compound, symmetry, system, method, remark, result, lab value
GaF3(01-12) surface with one added formula unit of GaF3, -, "reaction Ga(acac)3* → Ga(acac)3(g) at the added Ga atom (originally bonded to 6 F), 2.01 nm² cell", r2SCAN+rVV10, not checked against measurements; a state may be metastable; crowded by its periodic images, energy cost of releasing the etch product from the surface into the gas phase 2.95 eV, -
complex formation equilibrium NH3 + [Pt(NH3)2(H2O)2]²⁺ ⇌ [Pt(NH3)3(H2O)]²⁺ + H2O in aqueous medium, -, -, DLPNO-CCSD(T)/CBS//B3LYP-D4 plus ωB97M-V/SMD solvation with no outer waters, the same calculation in ωB97M-V/SMD missed its lab check; the method's mean absolute error on like measurements is 9.5 log units, base-10 logarithm of the binding constant K at 25 °C 14.3, -
gas-phase reaction Al(N(CH3)2)2(hfac) → Al(CH3NCH2)(hfac) + HN(CH3)2, -, hfac: hexafluoroacetylacetonate, transition-state theory on ωB97M-V//PBE0-D3(BJ) with Lindemann falloff, this method missed its lab check on main-group rates; the saddle lies below the separated products, log10(k/s⁻¹) at 300 °C and 100 Pa N2 -8.3, -
gaseous PdCpF, -, name: (cyclopentadienyl)fluoropalladium, ωB97X-D3(BJ), a ground state's spin is unsure, zero-point energy 2.321 eV, -
a-InZnO (In:Zn = 1:3), -, "O atom (bonded to 1 In and 3 Zn; 2.74 Å from the defect) at an O vacancy (charge 0; the missing O was bonded to 1 In and 3 Zn; nearest metals Zn at 1.6 Å, Zn at 1.8 Å, In at 1.9 Å, Zn at 3.1 Å and Zn at 3.2 Å)", DFT (r2SCAN), not checked against measurements; a learned potential made the glass; it may ionize in a larger cell; with the core hole its sign may differ, "ΔEB(O 1s, initial state) with respect to the pristine-film O average 0.21 eV; initial-state chemical shift of the O 1s XPS binding energy from the same atom's defect-free value 0.01 eV", -
amorphous In-Ga-Zn oxide (In:Ga:Zn = 3:2:1), -, "O atom (bonded to 2 In and 1 Ga at 1.83 to 2.31 Å), defect-free, quenched sample 2", DFT (r2SCAN), such values missed their lab check; a learned potential made the glass, oxygen-17 quadrupolar coupling C_Q 4.46 MHz; electric field gradient asymmetry parameter 0.75, -
gaseous Mo(allyl)2⁻, -, anion of: bis(allyl)molybdenum, ωB97M-V//ωB97X-D3(BJ), a ground state's spin is unsure, spin multiplicity of the lowest electronic state 4, -
β-MoGe2, -, -, RPBE, -, a-axis length 3.356 angstrom; cell length c 8.340 angstrom, "a = 3.313, c = 8.195 Å (β, X-ray diffraction)"
Al2 Cu1, "I4/mcm, No. 140", "free-standing (100) slab, 0.5 nm thick,, 5 atomic layers, both faces Al-terminated and cut 1.09 Å above the next Al layer, 300 K, current along [010]", PBEsol on rescaled r2SCAN geometries, not checked against measurements, Sharvin conductance per unit width with EF shifted by -0.2 eV 9.16 G₀/nm; Sharvin conductance per unit width with EF shifted by -0.1 eV 8.96 G₀/nm; Sharvin conductance per unit width with EF shifted by +0.1 eV 7.98 G₀/nm; Sharvin conductance per unit width with EF shifted by +0.2 eV 7.79 G₀/nm, -
gas-phase EI fragmentation GaH2Br + e⁻ → [GaHBr]⁺ + H + 2e⁻, -, -, r2SCAN-D4//ωB97X-D3(BJ), not checked against measurements, thermodynamic threshold (T = 0 K) 10.69 eV, -
gaseous GaMe3(C2H4), -, name: (ethylene)trimethylgallium, ωB97M-V//ωB97X-D3(BJ), -, C 2p weight in the excess-electron MO of the relaxed anion 84 %; Ga 4p weight in the excess-electron MO of the relaxed anion 4 %; rms radius of the added electron's orbital at the anion equilibrium geometry 1.9 angstrom, -
a-InGaZnO4 at a low density of 5.53 g/cm³, -, "In atom (bonded to 6 O; to 5 O without the defect; 3.28 Å from the defect) at interstitial H (charge +1; as a hydroxyl; nearest metals Ga at 2.3 Å, In at 2.8 Å, In at 2.9 Å, In at 3.2 Å and In at 3.3 Å)", LAK on r2SCAN geometries, "such values missed their lab check, which had only other elements; a learned potential made the glass", nuclear quadrupole interaction constant C_Q(¹¹⁵In) 332 MHz, -
the gas-phase dissociative ionization e⁻ + SnMeCl → SnMe + Cl⁺ + 2 e⁻, -, -, CCSD(T)//ωB97X-D3(BJ), not checked against measurements, thermodynamic threshold (T = 0 K) 16.86 eV, -
"tetragonal (P42/nmc) ZrO2 co-doped with Al on 6.25% and Sc on 6.25% of the cation sites, with compensating vacancies on 3.12% of the O sites", -, "stress-free, one quasi-random Zr28Al2Sc2O62 cell", HSE06 on r2SCAN+rVV10 geometries, "the same calculation in r2SCAN+rVV10 missed its lab check; a more distorted form of the stress-free polar phase is lower; the tetragonal cell is distorted, and is tetragonal only on average", energy relative to the polar orthorhombic Pca2_1 phase -38.6 meV per formula unit, -
free-standing (111) slab of polar orthorhombic (Pca21) ZrO2 with 5 cation layers, -, "polar axis c, 1×2 cell, with 3 × (F⁻ added on the positive face and O replaced by F on the negative face) per 92 Å² cell", one-shot HSE06 on r2SCAN+rVV10 orbitals and geometries, not checked against measurements; the k-mesh can miss a band edge, "electron affinity E_vac − EC (bulk EC, surface with positive bound polarization charge) 2.24 eV; bulk-referenced electron affinity (negative polarization face) 1.86 eV", -
"tetragonal (P42/nmc) Hf0.5Zr0.5O2 with Al on 6.25% of the cation sites, Ga on 6.25% of the cation sites and compensating vacancies on 3.12% of the O sites", -, "stress-free, one quasi-random Hf14Zr14Al2Ga2O62 cell", DFT (r2SCAN), "not checked against measurements; the tetragonal cell is distorted, and is tetragonal only on average", mean electronic dielectric constant 4.64, -
a-InGaO (In:Ga = 1:1), -, "O atom (bonded to 1 In and 2 Ga; 2.97 Å from the defect) at interstitial H (charge -1; as H on metal; nearest metals In at 1.9 Å, In at 2.0 Å, Ga at 2.6 Å, In at 2.9 Å and Ga at 3.4 Å)", DFT (r2SCAN), "not checked against measurements; a learned potential made the glass; usually not the lowest form at this charge; includes a lasting rearrangement of the glass; without the cell's charged background, about 0.2 eV higher per unit of positive charge; with the core hole its sign may differ", "ΔEB(O 1s, initial state) with respect to the pristine-film O average -0.10 eV; initial-state chemical shift of the O 1s XPS binding energy from the same atom's defect-free value -0.12 eV", -
N1 W2, "I4_1/amd, No. 141", r2SCAN structure, HSE06 + Boltzmann transport with a constant relaxation time, the same calculation in r2SCAN missed its lab check on Hall coefficients for a constant mean free path; the lattice has imaginary phonons at 295 K in one or more functionals, "weak-field ordinary Hall coefficient at 295 K with the magnetic field along the a axis -2.30 ×10⁻¹⁰ m³/C; ordinary Hall coefficient R0 in the low-field limit (T = 295 K, H ∥ c, negative for electrons) -1.37 ×10⁻¹⁰ m³/C; direction-averaged initial slope dρ_H/dB of the ordinary Hall resistivity at 295 K (negative if electron-like) -1.99 ×10⁻¹⁰ m³/C", -
CoSi, P213, "free-standing 0.44 nm thick (100) film, 8 atomic layers, both faces Co/Si-terminated and cut 0.87 Å above the next Co/Si layer, 300 K, current along the more conductive in-plane <100> axis, by projection on atomic spheres", DFT (r2SCAN), "the relaxation wasn't fully converged; magnetic here, unlike the bulk, perhaps spuriously; functionals differ widely on its moments", fraction of the ballistic conductance carried by layer 1 from the top (Co) 18.6 %; fraction of the ballistic conductance carried by layer 2 from the top (Si) 2.5 %; fraction of the ballistic conductance carried by layer 3 from the top (Si) 1.9 %; fraction of the ballistic conductance carried by layer 4 from the top (Co) 28.3 %; fraction of the ballistic conductance carried by layer 5 from the top (Co) 25.8 %; fraction of the ballistic conductance carried by layer 6 from the top (Si) 2.1 %, -
anatase TiO2 with 4 Al for Ti and 2 O vacancies in 16 formula units, -, "lowest arrangement found, stress-free, space group P-1, the ideal anatase cell's axes a ≤ b, single domain at 0 K and fixed strain", DFT (PBEsol), the same calculation in r2SCAN+rVV10 missed its lab check; a lower form of the anatase cell exists, ⟨εs⟩ 20.5; εa(0) 18.9; b-axis static dielectric constant 24.8; static permittivity parallel to the c axis 17.9, -
otherwise Cl-passivated Si(001)-2×1 surface with rebonded SB steps, -, "reaction CH3* + H* → CH4(g) (recombinative desorption) at two neighbouring rebonded atoms at a step's foot (Si-CH3 and Ge-H), 4.73 nm² cell", HSE06-D3(BJ)//r2SCAN+rVV10 with a ωB97M-V cluster correction, r2SCAN+rVV10 missed its lab check on barriers, E_act 2.97 eV; reverse reaction barrier relative to the adsorbed product state 1.15 eV, -
bare (0001) surface of α-Al2O3, -, "surface Al atom (bonded to 3 O, and to F of the adsorbate; 0.3 Å above the adsorbate-free surface's top heavy atom) beside intact adsorbed MoF6, coverage 0.73 per nm²", r2SCAN ΔSCF on r2SCAN+rVV10 geometries, "its lab check passed, but had no case like this; partly dissociated, with a bond stretched by over 18%; at best metastable, as a reacted form is lower; a bond of the surface opens", "binding energy offset of the aluminum 2p3/2 photoemission peak from the substrate's own peak -0.04 eV; Al 2p3/2 XPS shift due to initial-state effects, measured from the substrate's own peak -0.51 eV; final-state contribution to the Al 2p3/2 core-level shift relative to the substrate peak 0.47 eV", -
gaseous Ti(NH2)(NMe2)2, -, name: amidobis(dimethylamido)titanium, ωB97M-V without VV10//ωB97X-D3(BJ), -, dipole moment 0.14 D, -
Mo(110) with 0.9 F per nm² on its terrace, -, "etch step *MoO + *F → MoOF(g) (the Mo is an adatom, and takes F from the terrace), 1.12 nm² cell", RPBE//r2SCAN+rVV10, not checked against measurements; a higher saddle may lie on the way; the open-shell product is less sure, overall activation barrier including product desorption (maximum energy increase from any state to a subsequent one) 4.05 eV, -